Computed values

Ge(111):H (1 H on each outermost Ge), recoil ejection of GeH from the surface, surface-normal impulse toward the vacuum on all of GeH, linked to the slab by 3 Ge–Ge bonds, its Ge located 1.55 Å below the uppermost atom, 1.25 nm² cell at 0 K / RPBE on r2SCAN geometries (remark: the same calculation in r2SCAN missed its lab check on differences between elements' cohesive energies) / energy to remove a neutral GeH fragment to infinity without any relaxation 4.57 eV
bare α-quartz SiO2(0001), closed by siloxane bridges, recoil ejection of O from the surface, kick 25° from the outward normal at a random open azimuth to the O atom, which has 2 O-Si bonds to the surface and is outermost, 1.44 nm² cell at 0 K / DFT-r2SCAN (remark: not checked against measurements) / single-point removal energy of neutral O with no geometry optimization 9.03 eV
Si(111):F (1 F on each outermost Si), recoil ejection of SiF from the surface, surface-normal impulse toward the vacuum on all of SiF, linked to the slab by 3 Si–Si bonds, its Si located 1.61 Å below the uppermost atom, 1.15 nm² cell at 0 K / HSE06 on r2SCAN geometries (remark: the same calculation in r2SCAN missed its lab check on differences between elements' cohesive energies) / energy to remove a neutral SiF fragment to infinity without any relaxation 6.21 eV
MoSe₂ (monolayer), recoil ejection of Se from the surface, PKA: outermost Se with 3 Se–Mo bonds to the surface, direction: outward normal, cell: 1.51 nm², temperature: 0 K / DFT-r2SCAN (remark: not checked against measurements) / single-point removal energy of neutral Se with no geometry optimization 5.65 eV
clean AlN(101̄0) surface, recoil ejection of N from the surface, N knocked outward at 0° to the surface normal, starting 0.84 Å below the highest atom, 4 N-Al bonds to the substrate, 0.93 nm² supercell at 0 K / RPBE on r2SCAN geometries (remark: not checked against measurements) / single-point removal energy of neutral N with no geometry optimization 9.38 eV
chlorinated monoclinic HfO2(-111), with 2.3 terminal Cl and 6.9 bridging Cl per nm², recoil ejection of Cl from the surface, Cl knocked outward at 0° to the surface normal, starting 0.69 Å below the highest atom, 2 Cl-Hf bonds to the substrate, 1.31 nm² supercell at 0 K / PBEsol on r2SCAN geometries (remark: not checked against measurements) / single-point removal energy of neutral Cl with no geometry optimization 5.55 eV
Si0.5Ge0.5(100)-(2×1), with one H on each dimer atom, recoil ejection of GeH from the surface, kick along the outward normal to the group GeH as a whole, which has 1 Ge-Ge and 2 Ge-Si bonds to the surface and whose Ge lies 1.46 Å below the highest atom, 1.22 nm² cell at 0 K / HSE06 on r2SCAN geometries (remark: not checked against measurements) / energy to remove a neutral GeH fragment to infinity without any relaxation 6.33 eV
initially bare Cu(111), then modified (added H: 6.1 per nm²), recoil ejection of H from the surface, kick along the outward normal to the H atom, which has 3 H-Cu bonds to the surface and is outermost, 0.66 nm² cell at 0 K / r2SCAN+rVV10 on r2SCAN geometries (remark: the same calculation in r2SCAN missed its lab check on differences between elements' cohesive energies) / single-point removal energy of neutral H with no geometry optimization 2.77 eV
monolayer of MoS2, recoil ejection of S from the surface, kick 25° from the outward normal at a random open azimuth to the S atom, which has 3 S-Mo bonds to the surface and is outermost, 1.40 nm² cell at 0 K / DFT-r2SCAN (remark: not checked against measurements) / single-point removal energy of neutral S with no geometry optimization 6.03 eV
initially bare TiN(100), then modified (N replaced by O: 5.6 per nm²), recoil ejection of O from the surface, O knocked outward at 0° to the surface normal, starting 0.16 Å below the highest atom, 5 O-Ti bonds to the substrate, 0.71 nm² supercell at 0 K / RPBE on r2SCAN geometries (remark: not checked against measurements) / single-point removal energy of neutral O with no geometry optimization 7.51 eV
β-Si3N4(0001) with 6.0 Cl and 6.0 NH per nm², recoil ejection of H from the surface, T = 0 K, cell area A = 1.50 nm², outward recoil ⊥ surface, H bound to 1 surface N, height −1.01 Å relative to the topmost atom / r2SCAN+rVV10 on r2SCAN geometries (remark: not checked against measurements) / single-point removal energy of neutral H with no geometry optimization 5.03 eV
WSe₂ (monolayer), recoil ejection of Se from the surface, kick 25° from the outward normal at a random open azimuth to the Se atom, which has 3 Se-W bonds to the surface and is outermost, 1.51 nm² cell at 0 K / PBEsol on r2SCAN geometries (remark: not checked against measurements) / single-point removal energy of neutral Se with no geometry optimization 6.37 eV
bare Al(111), recoil ejection of Al from the surface, kick 50° from the outward normal at a random open azimuth to the Al atom, which has 9 Al-Al bonds to the surface and is outermost, 0.83 nm² cell at 0 K / PBEsol on r2SCAN geometries (remark: the same calculation in r2SCAN missed its lab check on differences between elements' cohesive energies) / single-point removal energy of neutral Al with no geometry optimization 4.41 eV
initially bare Mo(110), then modified (added H: 4.8 per nm²), recoil ejection of H from the surface, kick along the outward normal to the H atom, which has 3 H-Mo bonds to the surface and is outermost, 0.84 nm² cell at 0 K / r2SCAN+rVV10 on r2SCAN geometries (remark: the same calculation in r2SCAN missed its lab check on differences between elements' cohesive energies) / single-point removal energy of neutral H with no geometry optimization 3.19 eV
clean GaAs(110) surface, recoil ejection of As from the surface, PKA: outermost As with 3 As–Ga bonds to the surface, direction: outward normal, cell: 1.35 nm², temperature: 0 K / RPBE on r2SCAN geometries (remark: not checked against measurements) / single-point removal energy of neutral As with no geometry optimization 4.94 eV
Cl-modified W(110) (3.5 Cl nm⁻² added to the bare surface), recoil ejection of Cl from the surface, PKA: outermost Cl with 3 Cl–W bonds to the surface, direction: outward normal, cell: 0.85 nm², temperature: 0 K / RPBE on r2SCAN geometries (remark: the same calculation in r2SCAN missed its lab check on differences between elements' cohesive energies) / single-point removal energy of neutral Cl with no geometry optimization 3.77 eV
4H-SiC(0001), with one OH on each top Si atom, recoil ejection of OH from the surface, whole OH group kicked along the outward surface normal, 1 O–Si bond to the surface, group's O atom 0.41 Å below the topmost atom, 0.98 nm² cell, 0 K / PBEsol on r2SCAN geometries (remark: not checked against measurements) / energy to remove a neutral OH fragment to infinity without any relaxation 6.08 eV
Cl-modified Ru(0001) (5.3 Cl nm⁻² added to the bare surface), recoil ejection of Cl from the surface, PKA: outermost Cl with 3 Cl–Ru bonds to the surface, direction: outward normal, cell: 0.76 nm², temperature: 0 K / r2SCAN+rVV10 on r2SCAN geometries (remark: the same calculation in r2SCAN missed its lab check on differences between elements' cohesive energies) / single-point removal energy of neutral Cl with no geometry optimization 4.12 eV